Q: What does r2SCAN meta-GGA give for rhombohedral Al4LiNi2 in R-3m, rhombohedral?
A: The phonon-limited resistivity at 300 K along the best direction in r2SCAN is 5.59 μΩ cm.

Q: What does r2SCAN meta-GGA give for tetragonal AlLi2Ni4Si in P4/mmm, tetragonal?
A: The phonon-limited resistivity at 300 K along the best direction in r2SCAN is 5.49 μΩ cm, the ratio of the highest to the lowest resistivity by direction in r2SCAN is 1.63, the phonon-limited resistivity at 77 K by Ziman's formula in r2SCAN is 0.94 μΩ cm, the rise of the phonon-limited resistivity with temperature at 300 K in r2SCAN is 0.388 % per K, the Drude lifetime of the electrons at 300 K in r2SCAN is 18.9 fs and the plasma energy in r2SCAN is 5.91 eV.

Q: What does r2SCAN meta-GGA give for tetragonal Ir2LaSi2 in I4/mmm, tetragonal?
A: The phonon-limited resistivity at 300 K along the best direction in r2SCAN is 8.99 μΩ cm, the ratio of the highest to the lowest resistivity by direction in r2SCAN is 2.8, the phonon-limited resistivity at 77 K by Ziman's formula in r2SCAN is 2.26 μΩ cm, the rise of the phonon-limited resistivity with temperature at 300 K in r2SCAN is 0.38 % per K, the Drude lifetime of the electrons at 300 K in r2SCAN is 18.3 fs and the plasma energy in r2SCAN is 4.13 eV.

Task: estimate the r2SCAN meta-GGA result for zirconium sulfocarbide MAX phase in P63/mmc, hexagonal.
Answer: phonon-limited resistivity at 300 K along the best direction in r2SCAN 13.40 μΩ cm, ratio of the highest to the lowest resistivity by direction in r2SCAN 2.02, phonon-limited resistivity at 77 K by Ziman's formula in r2SCAN 1.32 μΩ cm, rise of the phonon-limited resistivity with temperature at 300 K in r2SCAN 0.44 % per K, Drude lifetime of the electrons at 300 K in r2SCAN 28.4 fs and plasma energy in r2SCAN 3.27 eV

Q: What does r2SCAN meta-GGA give for NiAlSi in F-43m?
A: The phonon-limited resistivity at 300 K along the best direction in r2SCAN is 6.72 μΩ cm, the ratio of the highest to the lowest resistivity by direction in r2SCAN is 1, the phonon-limited resistivity at 77 K by Ziman's formula in r2SCAN is 0.57 μΩ cm, the rise of the phonon-limited resistivity with temperature at 300 K in r2SCAN is 0.413 % per K, the Drude lifetime of the electrons at 300 K in r2SCAN is 13.4 fs and the plasma energy in r2SCAN is 7.36 eV.

Q: What does r2SCAN meta-GGA give for Heusler LuNi2Sn in Fm-3m, cubic?
A: The phonon-limited resistivity at 300 K along the best direction in r2SCAN is 46.18 μΩ cm, the ratio of the highest to the lowest resistivity by direction in r2SCAN is 1, the phonon-limited resistivity at 77 K by Ziman's formula in r2SCAN is 9.63 μΩ cm, the rise of the phonon-limited resistivity with temperature at 300 K in r2SCAN is 0.344 % per K, the Drude lifetime of the electrons at 300 K in r2SCAN is 6.6 fs and the plasma energy in r2SCAN is 4.00 eV.

Task: estimate the r2SCAN meta-GGA result for NaCl-type GeTh.
Answer: phonon-limited resistivity at 300 K along the best direction in r2SCAN 37.28 μΩ cm, ratio of the highest to the lowest resistivity by direction in r2SCAN 1, phonon-limited resistivity at 77 K by Ziman's formula in r2SCAN 6.06 μΩ cm, rise of the phonon-limited resistivity with temperature at 300 K in r2SCAN 0.36 % per K, Drude lifetime of the electrons at 300 K 55.7 fs and plasma energy in r2SCAN 1.54 eV

Task: estimate the r2SCAN meta-GGA result for Zr2SnC MAX phase in P63/mmc.
Answer: phonon-limited resistivity at 300 K along the best direction in r2SCAN 14.12 μΩ cm, ratio of the highest to the lowest resistivity by direction in r2SCAN 2.09, phonon-limited resistivity at 77 K by Ziman's formula in r2SCAN 2.56 μΩ cm, rise of the phonon-limited resistivity with temperature at 300 K 0.38 % per K, Drude lifetime of the electrons at 300 K in r2SCAN 11.7 fs and plasma energy in r2SCAN 4.94 eV

Q: What does r2SCAN meta-GGA give for TiAl3-type Ga3Ta?
A: The phonon-limited resistivity at 300 K along the best direction in r2SCAN is 24.89 μΩ cm, the ratio of the highest to the lowest resistivity by direction in r2SCAN is 1.16, the phonon-limited resistivity at 77 K by Ziman's formula in r2SCAN is 4.12 μΩ cm, the rise of the phonon-limited resistivity with temperature at 300 K in r2SCAN is 0.36 % per K, the Drude lifetime of the electrons at 300 K is 30.7 fs and the plasma energy in r2SCAN is 2.47 eV.

Task: estimate the r2SCAN meta-GGA result for cubic Os2ScTa in Fm-3m, cubic.
Answer: phonon-limited resistivity at 300 K along the best direction in r2SCAN 5.38 μΩ cm, ratio of the highest to the lowest resistivity by direction in r2SCAN 1, phonon-limited resistivity at 77 K by Ziman's formula in r2SCAN 0.74 μΩ cm, rise of the phonon-limited resistivity with temperature at 300 K in r2SCAN 0.371 % per K, Drude lifetime of the electrons at 300 K in r2SCAN 110.2 fs and plasma energy in r2SCAN 2.87 eV

Q: What does r2SCAN meta-GGA give for MgNiAs in P4/nmm?
A: The phonon-limited resistivity at 300 K along the best direction in r2SCAN is 32.20 μΩ cm, the ratio of the highest to the lowest resistivity by direction in r2SCAN is 1.18, the phonon-limited resistivity at 77 K by Ziman's formula in r2SCAN is 5.69 μΩ cm, the rise of the phonon-limited resistivity with temperature at 300 K in r2SCAN is 0.36 % per K, the Drude lifetime of the electrons at 300 K in r2SCAN is 8.9 fs and the plasma energy in r2SCAN is 4.03 eV.

Task: estimate the r2SCAN meta-GGA result for tetragonal AsMgPt5 in P4/mmm, tetragonal.
Answer: phonon-limited resistivity at 300 K along the best direction in r2SCAN 15.16 μΩ cm, ratio of the highest to the lowest resistivity by direction in r2SCAN 1.03, phonon-limited resistivity at 77 K by Ziman's formula in r2SCAN 2.96 μΩ cm, rise of the phonon-limited resistivity with temperature at 300 K in r2SCAN 0.35 % per K, Drude lifetime of the electrons at 300 K in r2SCAN 16.9 fs and plasma energy in r2SCAN 4.34 eV